DFT results

PBE predicts that TiCrN2 (P-3m1) (remark: doubtful: it includes the strain energy of another functional's geometry) has an enthalpy of formation of -1.3 eV per atom.
MACE-MPA-0 (machine-learned potential) gives Au9Ag2NiIn3 (P3m1) an elastic constant C11 of 95.22 GPa, an elastic constant C12 of 91.05 GPa, an elastic constant C13 of 66.41 GPa, an elastic constant C33 of 105.8 GPa and an elastic constant C44 of 8.83 GPa.